DFT results

CaNi₃ZnAl in P2/m / DFT (LDA) / DOS within ~0.2 eV of EF 0.555 states/eV per atom
RuPt in P4/mmm, constrained to the CoPt lattice / mBEEF / DOS within ~0.2 eV of EF 1.115 states/eV per atom / mean carrier speed at the Fermi energy 5.855 10⁵ m/s
Rh₇Al in Fm3̄m / hybrid DFT (HSE06) / DOS within ~0.2 eV of EF 0.822 states/eV per atom
W₃MoRu₂ in Cmmm, constrained to the Nb₃MoRu₂ lattice / MS0 / DOS within ~0.2 eV of EF 0.898 states/eV per atom
ZrPtIn₅ in P4/mmm / r2SCAN+SOC / DOS within ~0.2 eV of EF 0.399 states/eV per atom
BaAu₂InSn in I4̄m2 / hybrid DFT (HSE06) / DOS within ~0.2 eV of EF 0.417 states/eV per atom
LiCaRuGa₃ in R3m / DFT (PBEsol) / DOS within ~0.2 eV of EF 0.616 states/eV per atom / isotropic shear modulus μ (Hill approximation) 40.19 GPa / Young's modulus (Voigt–Reuss–Hill average) 104.2 GPa / second-order elastic constant C11 130.0 GPa / second-order elastic constant C12 51.28 GPa / second-order elastic constant C13 57.67 GPa
Ca₃Zn₂Ga in P4/mmm, ε_biax = +0.5% in the (100) plane / DFT (r2SCAN) / DOS within ~0.2 eV of EF 0.490 states/eV per atom / E_strain 0.205 meV/atom / average in-plane normal stress (+ tensile, − compressive) 0.352 GPa
Ir, uniaxial [111] strain of -2.25% / hybrid DFT (HSE06) / DOS within ~0.2 eV of EF 0.707 states/eV per atom / mean carrier speed at the Fermi energy 9.660 10⁵ m/s
V₂Cr₃ in I4/mmm, ε_biax = +1% in the (110) plane / hybrid DFT (HSE06) / DOS within ~0.2 eV of EF 0.531 states/eV per atom / E_strain 2.101 meV/atom / average in-plane normal stress (+ tensile, − compressive) 2.914 GPa
LiRh₂Sn in Fm3̄m / hybrid DFT (HSE06) / DOS within ~0.2 eV of EF 0.238 states/eV per atom / mean carrier speed at the Fermi energy 9.466 10⁵ m/s
WMoRu₂ in Cmmm / DFT (PBEsol) / DOS within ~0.2 eV of EF 0.998 states/eV per atom / mean carrier speed at the Fermi energy 5.133 10⁵ m/s / isotropic shear modulus μ (Hill approximation) 134.5 GPa / Young's modulus (Voigt–Reuss–Hill average) 353.4 GPa / intraband plasma frequency ωp (isotropic average) 8.567 eV / product of resistivity and electron mean free path, averaged over directions 4.543 10⁻¹⁶ Ω m²